First-principles data

## tetragonal W5Mo (110) surface (space group P4/mmm), 8.9 Å film
HSE06 hybrid DFT results
remark: doubtful: it includes the strain energy of another functional's geometry
surface energy γ: 3.74 J m-2

## tetragonal ordered In0.75Al0.25As (space group I-42m), point defect S_As, 1 in 16
DFT (PBEsol) results
theoretical E_gap (HOMO-LUMO): 0.000 eV

## monoclinic Hf2TiSe2Te4 (space group C2/m), isolated sheet, 1 layer
MACE-MPA-0 (machine-learned potential) results
remark: doubtful: it includes the strain energy of another functional's geometry
E_f: -0.97 eV/atom

## LaScO3 (space group P21/m), (001) surface, 19.2 Å film
DFT (PBEsol) results
ionization potential (IP): 5.33 eV

## monoclinic ZrTi3Co4Ge4 (space group Pm)
r2SCAN meta-GGA results
Zr–neighbour distance averaged over the 16 closest atoms: 2.972 Å
Ti–neighbour distance averaged over the 16 closest atoms: 2.941 Å

## V6NiP (space group P3)
r2SCAN meta-GGA results
atomic volume: 12.3 Å³ per atom

## monoclinic AsP (space group P21/m), isolated sheet, 2 layers
optB86b-vdW results
ionization potential (IP): 5.48 eV

## tetragonal SrAl2Te4 (space group P4/nbm)
DFT (PBEsol) results
bulk modulus B: 28 GPa